In3RuSc4 (space group P4/mmm) | r2SCAN | ratio of absorption cross-section to particle volume for a small sphere suspended in water at wavelengths of 400 to 700 nm: 15 μm²/μm³ | ratio of absorption cross-section to particle volume for a small sphere suspended in water at wavelengths of 700 to 1350 nm: 4.9 μm²/μm³
InMg3Ni2 (space group Fd-3m) | r2SCAN | ratio of absorption cross-section to particle volume for a small sphere suspended in water at wavelengths of 400 to 700 nm: 14 μm²/μm³ | ratio of absorption cross-section to particle volume for a small sphere suspended in water at wavelengths of 700 to 1350 nm: 4.1 μm²/μm³
Au5CuGa2 (space group Pbam) | r2SCAN | ratio of absorption cross-section to particle volume for a small sphere suspended in water at wavelengths of 400 to 700 nm: 17 μm²/μm³ | ratio of absorption cross-section to particle volume for a small sphere suspended in water at wavelengths of 700 to 1350 nm: 3.3 μm²/μm³
MgAgAu4Zn2 (space group R-3m) | r2SCAN | ratio of absorption cross-section to particle volume for a small sphere suspended in water at wavelengths of 400 to 700 nm: 16 μm²/μm³ | ratio of absorption cross-section to particle volume for a small sphere suspended in water at wavelengths of 700 to 1350 nm: 1.7 μm²/μm³
Ca2Pt2Zn (space group C2/c) | r2SCAN | ratio of absorption cross-section to particle volume for a small sphere suspended in water at wavelengths of 400 to 700 nm: 20 μm²/μm³ | ratio of absorption cross-section to particle volume for a small sphere suspended in water at wavelengths of 700 to 1350 nm: 7.9 μm²/μm³
GaPt5Zn2 (space group Pbam) | r2SCAN | ratio of absorption cross-section to particle volume for a small sphere suspended in water at wavelengths of 400 to 700 nm: 15 μm²/μm³ | ratio of absorption cross-section to particle volume for a small sphere suspended in water at wavelengths of 700 to 1350 nm: 3.0 μm²/μm³
La2Co2Sn2C (space group C2/m) | r2SCAN | ratio of absorption cross-section to particle volume for a small sphere suspended in water at wavelengths of 400 to 700 nm: 15 μm²/μm³ | ratio of absorption cross-section to particle volume for a small sphere suspended in water at wavelengths of 700 to 1350 nm: 5.6 μm²/μm³
NbRhRuTa (space group I-4m2) | r2SCAN | ratio of absorption cross-section to particle volume for a small sphere suspended in water at wavelengths of 400 to 700 nm: 8.4 μm²/μm³ | ratio of absorption cross-section to particle volume for a small sphere suspended in water at wavelengths of 700 to 1350 nm: 5.8 μm²/μm³
Al3CrTa2 (space group R-3m) | r2SCAN | ratio of absorption cross-section to particle volume for a small sphere suspended in water at wavelengths of 400 to 700 nm: 12 μm²/μm³ | ratio of absorption cross-section to particle volume for a small sphere suspended in water at wavelengths of 700 to 1350 nm: 4.4 μm²/μm³
D019 Co3W | r2SCAN | ratio of absorption cross-section to particle volume for a small sphere suspended in water at wavelengths of 400 to 700 nm: 6.5 μm²/μm³ | ratio of absorption cross-section to particle volume for a small sphere suspended in water at wavelengths of 700 to 1350 nm: 2.3 μm²/μm³
La3Cu2Ag (space group P4/mmm) | r2SCAN | ratio of absorption cross-section to particle volume for a small sphere suspended in water at wavelengths of 400 to 700 nm: 24 μm²/μm³ | ratio of absorption cross-section to particle volume for a small sphere suspended in water at wavelengths of 700 to 1350 nm: 7.5 μm²/μm³
CLa6NSn2 (space group Fm-3m) | r2SCAN | ratio of absorption cross-section to particle volume for a small sphere suspended in water at wavelengths of 400 to 700 nm: 16 μm²/μm³ | ratio of absorption cross-section to particle volume for a small sphere suspended in water at wavelengths of 700 to 1350 nm: 8.7 μm²/μm³
Ag2BaP4 (space group Fddd) | r2SCAN | ratio of absorption cross-section to particle volume for a small sphere suspended in water at wavelengths of 400 to 700 nm: 7.4 μm²/μm³ | ratio of absorption cross-section to particle volume for a small sphere suspended in water at wavelengths of 700 to 1350 nm: 3.3 μm²/μm³
Al3Dy2Si2 (space group C2/m) | r2SCAN | ratio of absorption cross-section to particle volume for a small sphere suspended in water at wavelengths of 400 to 700 nm: 10 μm²/μm³ | ratio of absorption cross-section to particle volume for a small sphere suspended in water at wavelengths of 700 to 1350 nm: 4.2 μm²/μm³
As3La2Rh4Ti (space group P-4m2) | r2SCAN | ratio of absorption cross-section to particle volume for a small sphere suspended in water at wavelengths of 400 to 700 nm: 11 μm²/μm³ | ratio of absorption cross-section to particle volume for a small sphere suspended in water at wavelengths of 700 to 1350 nm: 5.1 μm²/μm³
CaFe3Ge2 (space group P63/mmc) | r2SCAN | ratio of absorption cross-section to particle volume for a small sphere suspended in water at wavelengths of 400 to 700 nm: 21 μm²/μm³ | ratio of absorption cross-section to particle volume for a small sphere suspended in water at wavelengths of 700 to 1350 nm: 6.8 μm²/μm³